Computed values

formula, space group, method, remark, total magnetic moment per atom [μB/atom], lab value
Al₂BaO₄, P2₁2₁2₁, DFT-r2SCAN, -, 0.0, -
Rb2TiBr4F2, I4/mmm, HSE06+D3, -, 0.0, -
SrAu3, Pnma, r2SCAN+rVV10, -, 0.0, -
AuLa₃Cl₃, I4₁32, r2SCAN+rVV10, -, 0.0, -
MnCoO₃, R3̄, r2SCAN+U, -, 0.0, "saturation moment per atom 0.14 μB (ilmenite, approximate, per formula unit)"
Hf4C3As, P63/mmc, DFT-r2SCAN, -, 0.0, -
CaTeO3, Pnma, r2SCAN+rVV10, -, 0.0, -
NaNdS₂O₈, P1̄, DFT-r2SCAN, 4f moments left out, 0.0, -
Sn₁₆In₃₁CrSe₁₆, P2, r2SCAN+rVV10, the magnetic order is undecided, 0.0, -
Ag₆Pd, R3̄m, DFT-PBEsol, -, 0.0, -
ordered Ta₂.₅Nb₀.₅C₂, C2/m, DFT-PBEsol, -, 0.0, -
hexagonal CdLiBO₃, -, DFT-r2SCAN, -, 0.0, -
TbFe6Ga6, Immm, DFT-r2SCAN, 4f moments left out, 1.0, -
Ru₁₄CoMn, P4/mmm, DFT-r2SCAN, -, 0.0, -
NpTl₂F₆, C2/c, DFT-r2SCAN, the magnetic order is undecided, 0.3, -
BiSc₂O, P4/nmm, r2SCAN+rVV10, -, 0.2, -
IrNb₂S₇, C2/m, r2SCAN+D4, -, 0.0, -
VSc₂₃Y₈O₄₈, P2, DFT-r2SCAN, the magnetic order is undecided, 0.0, -
SnAgK, I4/mmm, r2SCAN+rVV10, -, 0.0, -
MnSr₂SbO₆, I4/m, DFT-HSE06, -, 0.4, -
La₆SbBr₈, R3̄, r2SCAN+rVV10, -, 0.0, -
Sn4P3, R-3m, DFT-PBEsol, -, 0.0, -
Cr8HfMo7F48, R-3, r2SCAN+U, the magnetic order is undecided, 0.1, -
Al₂NiSc, Cmcm, DFT-r2SCAN, -, 0.0, -
CuHf₃Si₃, C2/m, DFT-r2SCAN, -, 0.0, -
Sn₇Be₁₆MoGe₈As₃₂, P4̄, DFT-r2SCAN, the magnetic order is undecided, 0.0, -
TiTa8, I4/mmm, r2SCAN+rVV10, the magnetic order is undecided, 0.0, -
Mn₂Se₃, R3̄, DFT-r2SCAN, -, 1.6, -
Y12Ni6Ge, Im-3, DFT-r2SCAN, the magnetic order is undecided, 0.1, -
In₂Pd₃P, Cmcm, DFT-r2SCAN, -, 0.0, -
ThNCl, R3̄m, optB86b-vdW, -, 0.0, -
TaInBa₄O₈, Cmmm, DFT-r2SCAN, -, 0.0, -